Computed values

a 6-layer stack of BN in Ab Bc Ab Bc Ca Ab stacking (bottom-up stacking notation, uppercase anions) was studied in r2SCAN+rVV10, where its separation of the closest atomic planes of layers 1 and 2 (numbered bottom to top) equals 3.276 Å, its separation of the closest atomic planes of layers 2 and 3 (numbered bottom to top) equals 3.260 Å, its separation of the closest atomic planes of layers 3 and 4 (numbered bottom to top) equals 3.259 Å, its separation of the closest atomic planes of layers 4 and 5 (numbered bottom to top) equals 3.263 Å and its separation of the closest atomic planes of layers 5 and 6 (numbered bottom to top) equals 3.277 Å.